DFT results

Mo₂YLa₅O₁₂ (P1, #1) by WC (remark: not the ground state; doubtful: it includes the strain energy of another functional's geometry) => mixing energy relative to Y₃MoO₆ and La₃MoO₆ in the R3̄ structure 5.873 meV atom⁻¹